First-principles data

formula & symmetry & functional & mean atomic volume [Å^3/atom] \\
\hline
monoclinic Mg$_{3}$Lu$_{4}$Co$_{2}$ & P2/m & PET-OMat-S (machine-learned potential) & 23 \\